Simulation summary

Calculations on NiMn(PO4)2 (space group R3) with r2SCAN+U yield an average Ni Bader charge of 1.47 e, an average Mn Bader charge of 2.14 e, an average P Bader charge of 3.90 e and an average O Bader charge of -1.43 e.
Calculations on AgCuScSe3 (space group Cmcm) with r2SCAN+rVV10 yield an average Ag Bader charge of 0.47 e, an average Cu Bader charge of 0.33 e, an average Sc Bader charge of 1.74 e and an average Se Bader charge of -0.85 e.
Calculations on La3PdAg2In3 (space group P-62m) with r2SCAN yield an average La Bader charge of 1.40 e, an average Pd Bader charge of -1.10 e, an average Ag Bader charge of -1.09 e and an average In Bader charge of -0.30 e.
Calculations on K2S2O7 (space group C2/c) with r2SCAN yield an average K Bader charge of 0.91 e, an average S Bader charge of 3.98 e and an average O Bader charge of -1.40 e.
With r2SCAN, we obtain for KLiMgO2 (space group C2/m) an average K Bader charge of 0.80 e, an average Li Bader charge of 0.87 e, an average Mg Bader charge of 1.70 e and an average O Bader charge of -1.69 e.
Calculations on Hf4ZrMnSb2 (space group I4/mcm) with r2SCAN yield an average Hf Bader charge of 1.05 e, an average Zr Bader charge of 0.80 e, an average Mn Bader charge of -1.60 e and an average Sb Bader charge of -1.70 e.
With r2SCAN, we obtain for CaRuIrB2 (space group I-4m2) an average Ca Bader charge of 1.46 e, an average Ru Bader charge of -0.35 e, an average Ir Bader charge of -0.86 e and an average B Bader charge of -0.12 e.
With r2SCAN+rVV10, we obtain for La3AuO (space group Pnma) an average La Bader charge of 1.19 e, an average Au Bader charge of -2.13 e and an average O Bader charge of -1.45 e.
With r2SCAN, we obtain for Ti3CPN (space group P-3m1) an average Ti Bader charge of 1.68 e, an average C Bader charge of -1.90 e, an average P Bader charge of -1.31 e and an average N Bader charge of -1.84 e.
With r2SCAN, we obtain for Ti5NbRu4 (space group P4/mmm) an average Ti Bader charge of 1.33 e, an average Nb Bader charge of -0.60 e and an average Ru Bader charge of -1.51 e.
Calculations on CdNi2TeO6 (space group R3) with r2SCAN+U yield an average Cd Bader charge of 1.38 e, an average Ni Bader charge of 1.34 e, an average Te Bader charge of 3.35 e and an average O Bader charge of -1.23 e.
Calculations on CaLa2Cu (space group P4mm) with r2SCAN yield an average Ca Bader charge of 1.18 e, an average La Bader charge of 0.16 e and an average Cu Bader charge of -1.50 e.